DFT results

We ran r2SCAN meta-GGA on Rb2Sr2TiNb2O10 (Ccc2) and found that its average volume per atom is 14.2 Å³ per atom.

When the (210) surface of Ta3B2 (P4/mbm) is calculated with r2SCAN meta-GGA, the work function is 4.48 eV.

When ZrHfThN₄ (Cmc2₁, no. 36) is calculated with r2SCAN meta-GGA, the G-modulus is 124 GPa and the Young's modulus is 312 GPa.

We ran r2SCAN meta-GGA on a (010) slab of Be₂MgS₃ (Cc, no. 9) and found that its adsorption energy of the undissociated H₂ molecule with the r²SCAN meta-GGA is -0.17 eV.

When AgTmSi (P-62m, no. 189) is calculated with r2SCAN meta-GGA, the average volume per atom is 19.2 Å³ per atom.

When ZnLi₂GeTe₄ (I-42m, no. 121) is calculated with r²SCAN+rVV10, the computed band gap is 0.75 eV.

We ran r2SCAN meta-GGA on Ti₃Fe₂O₉ (C2/c, no. 15) and found that its E_form is -2.71 eV/atom.

We ran r2SCAN meta-GGA on NbHf₂C₃ (P6₃/mmc, no. 194) and found that its bulk elastic modulus is 260 GPa.

When Al₆FeGe₄S₁₂ (I-43m, no. 217) is calculated with r²SCAN+rVV10, the average volume per atom is 22.8 Å³ per atom.

We ran r2SCAN meta-GGA on a neutral selenium vacancy defect in Ac₃AsSe₃ (R3c, no. 161) (Se-rich) and found that its defect formation enthalpy ΔH_f is 4.58 eV.

When NiMg₅Bi₂O₉ (Aem2, no. 39) is calculated with r²SCAN+U, the net spin moment is 0.00 μB per atom.

When BaCdO2 (P3221) is calculated with r2SCAN meta-GGA, the computed band gap is 2.09 eV.

We ran r2SCAN meta-GGA on HeTi₈O₁₆ (Cm, no. 8) and found that its volumetric mass density is 3.82 g/cm³ and its cohesive energy E_c is 6.42 eV/atom.

When Sc2HfO5 (Cmcm) is calculated with r2SCAN meta-GGA, the volumetric mass density is 5.40 g/cm³, the decomposition energy ΔE_d (compound minus competing phases) is 17 meV/atom and the cohesive energy E_c is 7.40 eV/atom.

We ran r2SCAN meta-GGA on SnSr₃SeS₃ (Cm, no. 8) and found that its average volume per atom is 28.3 Å³ per atom.

When Sn₈Ga₃₁WSb₁₆Te₈ (Cm, no. 8) is calculated with r²SCAN+rVV10 (remark: the magnetic order is undecided), the largest atomic magnetic moment is 1.67 μ_B, the net magnetization is 0.02 T and the energy by which FM order is favored over the best competing order is -1 meV per magnetic atom.